Calculated properties

Calculations on a gain peak (mostly the O-H stretch of hydrogen-bonded OH bonded to two Al; the higher in wavenumber of 2 such) in the infrared difference spectrum (after less before, reacting groups only, field normal to the surface, 20 cm-1 line width) of the step O-H* + (O)2MoF4* → (O)3MoF3* + HF (earlier: MoF6 binds at O-H and loses F as HF, then the grafted group loses F as HF to another O-H) on hydroxylated α-Al2O3(0001), with 15.3 bridging OH per nm² (1.4 nm² cell) with r²SCAN+rVV10 (remark: not checked against measurements; the product may have lower forms) yield a height-matched single-line IR intensity gained per simulation cell of 1.1 km/mol.
Calculations on sulfur on a lattice site next to sulfur on a lattice site (S_Si–S_Si) in diamond cubic elemental silicon (Fd-3m, no. 227) (most stable geometry for each charge state) with HSE06 yield a change in defect formation energy at -1.5% volumetric strain under hydrostatic deformation, charge state 0 of -23 meV, a change in defect formation energy at +1.5% volumetric strain under hydrostatic deformation, charge state 0 of 17 meV, a formation energy relative to the unstrained crystal at -2% biaxial strain in the (001) plane, most stable orientation, defect charge 0 of -165 meV, an E_form(ε = -1%) − E_form(ε = 0), uniaxial σ ∥ [110], q = 0, lowest-energy orientation of -63 meV and an E_form(ε = +1%) − E_form(ε = 0), uniaxial σ ∥ [110], q = 0, lowest-energy orientation of -24 meV.
With r²SCAN, we obtain for the 78 O atoms in amorphous Ga-Zn-O with Ga:Zn = 1:5 (defect-free, melt-quenched sample 6) (remark: such values missed their lab check; a learned potential made the glass) a mean absolute ¹⁷O quadrupolar coupling constant C_Q over all sites of 2.86 MHz, a ⟨abs(C_Q)⟩ of ¹⁷O over the 17 sites with 3 metal–O bonds each of 4.26 MHz and a ⟨abs(C_Q)⟩ of ¹⁷O over the 59 sites with 4 metal–O bonds each of 2.45 MHz.
Calculations on an As dangling bond (backed by one As, one Ga and one In) near the interface of Al2O3 on As-terminated In0.5Ga0.5As(001) (1.3 Å into the In0.5Ga0.5As from interface 1, the upper As-terminated (001) face of In0.5Ga0.5As against Al2O3, total charge 0, reaction: As-H → bare As + H on a nearby anion) with r²SCAN (remark: one path at one site in one model; the products have a lower arrangement; not checked against measurements) yield a reverse activation energy of 0.23 eV and a reaction energy, ΔE of 1.56 eV.
With ωB97X-D3(BJ), we obtain for the gas-phase oxidative addition MoHCp(CO)2 + SiH2Cl2 → MoH2(SiHCl2)Cp(CO)2 (remark: the bond is only partly broken in the product) a q_Hirshfeld(Mo) in the product of 0.29 e.
Calculations on wurtzite AlN with 16.7% Mg and 16.7% Zr on the cation sublattice ((0001) layer under equibiaxial strain of +2%, one Al32Mg8Zr8N48 special quasi-random cell, domain-wall-free polarity inversion through the h-BN-like layered structure) with r²SCAN (remark: the same calculation in r2SCAN+rVV10 missed its lab check; real films switch at far lower fields) yield an intrinsic coercive field from max. dE/dP along the path, forward switching of 16.6 MV/cm and a homogeneous-switching coercive field from the path's steepest slope, backward of 15.9 MV/cm.
Calculations on layered hexagonal (held flat) AlN with Mg on 12.5% of the cation sites and Zr on 12.5% of the cation sites, with the dopants confined to every second basal plane (no applied stress or strain, modeled with an Al36Mg6Zr6N48 cell) with LDA (remark: not checked against measurements) yield an a of 3.371 Å and a c of 4.232 Å.
With G0W0@ωB97X-D3(BJ)//ωB97X-D3(BJ), we obtain for gaseous PMe2(iPr) (name: isopropyldimethylphosphine) an IE of occupied level 1, numbered from the top with degenerate levels merged of 8.5 eV, an IE of occupied level 2, numbered from the top with degenerate levels merged of 10.8 eV, an IE of occupied level 3, numbered from the top with degenerate levels merged of 11.4 eV, an IE of occupied level 4, numbered from the top with degenerate levels merged of 12.2 eV, an IE of occupied level 5, numbered from the top with degenerate levels merged of 12.5 eV and an IE of occupied level 6, numbered from the top with degenerate levels merged of 13.6 eV.
With r²SCAN, we obtain for an In atom (with a share of the trapped electrons; neighbours O at 2.13, 2.23, 2.25 and 2.53 Å; nearest metal In at 2.96 Å; 1.79 Å from the defect) at an O vacancy (charge 0; the missing O was bonded to 4 In; nearest metals In at 1.8 Å, In at 2.1 Å, In at 2.2 Å, In at 2.8 Å and In at 3.5 Å) in amorphous In-Ga-Zn oxide (In:Ga:Zn = 4:1:1) (remark: a learned potential made the glass; includes a lasting rearrangement of the glass) an increase in s-electron count within the atomic sphere relative to the same atom without the defect of 0.15.
With r²SCAN with HSE06 band edges, we obtain for interstitial Ar in wurtzite InN (P63mc) (with the pure elements as reservoirs) (remark: an unsure finite-size correction; a lower state may be missing; not checked against measurements) a formation energy for EF in the middle of the band gap of 6.19 eV and a thermodynamically stable charge state at EF = E_VBM + Eg/2 of 0.00 e.
Calculations on CO2 adsorbed on (112)-oriented, Si-terminated tetragonal MoSi2 after prior adsorption of 12.1 O atoms/nm² (surface cell area 1.24 nm²) with optB88-vdW//rev-vdW-DF2 (remark: the same calculation in rev-vdW-DF2 missed its lab check on clean surfaces; the surface itself rearranges; the layer rearranges into a higher form than its reference, and a lower one may exist; the layer has a lower arrangement that the search missed; may include a further rebuilding of the surface) yield an adsorption energy E_ads (negative = bound) of -0.23 eV and a change in adsorption energy relative to the clean surface (positive = weaker binding) of 0.60 eV.
Calculations on the reaction Fe* + F* + CH4(g) → Fe(CH3)* + HF(g) at a top Fe atom (originally bonded to 5 F) on (01-12) FeF3 at the fivefold site (1.33 nm² surface cell) with RPBE//r²SCAN+rVV10 (remark: not checked against measurements; its electronic state is in doubt) yield a ΔE of ligand uptake of 1.38 eV.
With HSE06, we obtain for a platinum-for-gallium substitution (Pt_Ga) in ordered Ga0.25Al0.75P (P-43m, no. 215) (alloy with an ordered atomic arrangement) a most positive thermodynamically stable charge state of 1 e and a lowest stable charge state q of -2 e.
With r²SCAN with HSE06 band edges, we obtain for Ir on Al's site in Al7BN8 (Cm) (an ordered alloy, on the 4b site with 4 N neighbours at a mean 1.90 Å) (remark: spin-orbit coupling matters here, and is left out; less sure for a partly filled d or f shell; an unsure finite-size correction; the host's gap may be too narrow) a charge-state transition level (+3/+2) referenced to the VBM of 0.49 eV, a charge-state transition level (+3/+2) under the CBM of 4.59 eV, a charge-state transition level (−3/−4) referenced to the VBM of 4.50 eV and a charge-state transition level (−3/−4) under the CBM of 0.58 eV.
With HSE06, we obtain for Sn on In's site next to a vacancy of In in InGaZnO4 (P2/m) (Ga and Zn ordered in rows, charge -1, spin 1/2, on the In site with 6 O at a mean 2.19 Å and the In site with 6 O at a mean 2.19 Å, about C1 symmetry, nucleus: In with 6 O at 2.11 to 2.27 Å, 3.98 Å from the atom with the most spin) (remark: the isotropic part lacks core polarization) a smallest-magnitude principal component of the indium-115 hyperfine interaction of -2.70 MHz, an indium-115 hyperfine tensor eigenvalue with the second-largest absolute value of -3.41 MHz and a ¹¹⁵In HFC tensor principal value of greatest magnitude of -3.47 MHz.
With harmonic transition-state theory on optB88-vdW//rev-vdW-DF2, we obtain for SiH2I2* → SiH2I* + I* on Co-precovered Co/Si-terminated CoSi(100) (20.5 Co/nm²) (surface cell area 1.17 nm²) (remark: the same calculation in rev-vdW-DF2 missed its lab check on clean surfaces' barriers; an adsorbed state may be short-lived; it may split as it lands; further bonds break past the saddle) a log10 of the forward rate constant in s⁻¹ at 200 °C of 11.9, a log10 of the forward rate constant in s⁻¹ at 300 °C of 12.1 and a log10 of the forward rate constant in s⁻¹ at 400 °C of 12.2.
With binary-encounter-Bethe (BEB) theory on G0W0 levels//ωB97X-D3(BJ), we obtain for gaseous PbI3 (name: lead triiodide) (remark: not checked against measurements; too low, as an outer core shell is left out) a total electron-impact ionization cross section at 10 eV of 0.309 Å², a total electron-impact ionization cross section at 12 eV of 3.10 Å², a total electron-impact ionization cross section at 15 eV of 7.65 Å², a total electron-impact ionization cross section at 20 eV of 13.1 Å², a total electron-impact ionization cross section at 30 eV of 19.0 Å² and a total electron-impact ionization cross section at 50 eV of 21.6 Å².
Calculations on thermal atomic layer deposition of Ir by sequential exposure of Ir(211) to (η⁵-C₅H₅)Ir(C₂H₄)₂ and O2 (doses: 10 Pa for 2 s then 100 Pa for 10 s, with 5 s purges) with a mean-field microkinetic model on RPBE//rev-vdW-DF2 (worse than guessing on published processes) (remark: this model missed its lab check; every site acts as a step edge in the model; the precursor already loosens a ligand as it lands; the model has no sink for the precursor's carbon, so any that stays limits growth; crowding rests on a rough rule; etching, with solid C favoured; that may be false, as this functional puts deposition too far uphill; etching may be this functional's error) yield a net GPC (Ir, 100 °C) of -0.31 atoms/nm² and a net GPC (Ir, 200 °C) of -7.6 atoms/nm².
Calculations on the aqueous cleavage of the Si-O bond of Si(OSiH3)2(O⁻)-OSiH3 (a cluster model of SiO2 in an alkali) by H3PO4 (3 additional explicit water molecules, 1 M etchant, associative mechanism) with ωB97M-V/SMD//B3LYP-D4 (remark: this method missed its lab check) yield a Gibbs free energy barrier at 25 °C (largest rise from the reactants or any preceding minimum) of 53.5 kJ mol⁻¹ and a log10 of the Eyring rate constant per bond (s⁻¹) at 25 °C and 1 M etchant of 3.4.
Calculations on an ordered monolayer of the thiol C12H10S (R-SH → RS* + H*, R = biphenyl-4-yl, H* on a surface anion) on clean GaN(10-10) surface with rev-vdW-DF2 (remark: this kind of calculation missed its lab check) yield a packing density with the lowest energy per molecule among 2.43, 3.04 and 4.06 of 2.43 molecules/nm².
With r²SCAN+rVV10//rev-vdW-DF2, we obtain for cyclo[CCHCH2CH2CHCHCH2CH] adsorbed on Pt(111) (remark: the same calculation in rev-vdW-DF2 missed its lab check) an E_f (vs. CH4(g), H2(g)) of 7.15 eV.
With binary-encounter-Bethe (BEB) theory on G0W0 levels//ωB97X-D3(BJ), we obtain for gaseous ZrF3Cl (name: chlorotrifluorozirconium) (remark: not checked against measurements) a total electron-impact ionization cross section at 15 eV of 0.497 Å², a total electron-impact ionization cross section at 20 eV of 2.49 Å², a total electron-impact ionization cross section at 30 eV of 5.71 Å², a total electron-impact ionization cross section at 50 eV of 8.83 Å², a total electron-impact ionization cross section at 70 eV of 9.97 Å² and a total electron-impact ionization cross section at 100 eV of 10.3 Å².
With r²SCAN, we obtain for P on Si's site with added H near the interface of nitrided SiO2 on 4H-SiC(11-20) (2.2 Å into the 4H-SiC from interface 1) (remark: one site in one model; its depth differs with its charge; not checked against measurements) an E_bind of H (isolated-atom reference, positive = stable against loss of the atom), same charge +1 with and without the atom of 0.85 eV, an E_bind relative to an isolated H atom (Fermi energy at the 4H-SiC VBM, positive for exothermic binding) of 2.94 eV, an energy gain on capture of a neutral H atom from vacuum (Fermi level at the centre of the 4H-SiC gap, positive if exothermic) of 1.64 eV and a binding energy with respect to free atomic hydrogen for a Fermi level at the 4H-SiC conduction-band edge (positive means favourable) of 2.00 eV.
With PBEsol on HSE06 geometries, we obtain for a chromium-for-zirconium substitution (Cr_Zr) in monoclinic zirconium(IV) oxide (charge 0, spin 1, about C1 symmetry, nucleus: Zr with 7 O at 2.04 to 2.28 Å, 3.1 Å from the atom with the most spin) (remark: hardly checked against measurements for such a metal; the isotropic part lacks core polarization) an axial hyperfine parameter b of ⁹¹Zr (defined by A∥ = a + 2b) of -1.02 MHz.